Task: estimate the LC-ωPBE result for a Si dangling bond (backed by two C and one O) near the interface of SiO2 on 3C-SiC(001) (0.8 Å into the 3C-SiC from interface 1, total charge 0, reaction: Si• + H2 → Si-H + H) (remark: one path at one site in one model; may include a change elsewhere in the stack; the reactants have a lower arrangement; the same calculation in HSE06 missed its lab check).
Answer: energy of the initial state relative to the neutral dangling bond alone and H2 in the gas 0.88 eV